DFT results

The band of the antisymmetric Ru-C stretch of CH bonded to two C and Ru (one mode per cell) at the reacting site after the step O-H* + RuCp2 → O-Ru(C5H5)* + CpH on hydroxylated (-111) face of monoclinic-phase HfO2 with singly coordinated OH at 2.3 nm⁻² and bridging OH at 2.3 nm⁻² (1.3 nm² per periodic cell) was studied in r²SCAN+rVV10 (remark: such values missed their lab check in r2SCAN+rVV10; the product may have lower forms; less sure, as it couples to atoms that were held), where its harmonic frequency equals 405 cm^-1 and its harmonic wavenumber ν̃ of the deuterated analogue (D instead of H) equals 390 cm^-1. Within rev-vdW-DF2, the band of the Si-O stretch of OH bonded to Si (mixed with the motion of the slab's own bonds; the higher in wavenumber of 2 such; one mode per cell) at the reacting site after the step O-HfCl3* + iPrOH → O-HfCl2(OiPr)* + HCl (earlier: HfCl4 binds at O-H and loses Cl as HCl) on α-cristobalite SiO2(101) with 4.9 single silanols per nm² (1.6 nm² cell) (remark: not checked against measurements; the product may have lower forms) is found to have an out-of-plane IR intensity per cell of 1.4 km/mol.